DFT results

Au1 Cu1 I4 Rb1 Tl1 [#5], +0.5% uniaxial strain along [100]; r2SCAN+D3(BJ); total energy per atom referenced to zero strain 0.082 meV atom⁻¹; longitudinal stress in uniaxial tension (+) or compression (−) 0.132 GPa